| compound | space group | theory | result |
|---|---|---|---|
| Sc₅P₄As | #71 | SevenNet-l3i5 (machine-learned potential) | V/N 19 Å3/atom |
| TaIr | #63 | RPA@r2SCAN | ΔHf -0.6 eV per atom |